Calculated properties

[HSE06] Sr3Ga2Sb4 (C2/c): computed electronic band gap = 0.50 eV
[r²SCAN] NaCdAsO4 (Pnma): G = 33.5 GPa, E = 88.2 GPa, Poisson's ratio σ = 0.32, volumetric mass density = 4.75 g cm⁻³, bulk modulus (K) = 80.3 GPa, A^U = 0.14
[r²SCAN+rVV10] C7H7Cl5Ru (P-1): splitting of the top two valence bands = 0.06 eV
[r²SCAN] Ba3SrP2N6 (P-3m1): distance between the nearest phosphorus and nitrogen atoms = 1.58 Å, distance between the nearest strontium and nitrogen atoms = 2.56 Å, distance between the nearest barium and nitrogen atoms = 2.75 Å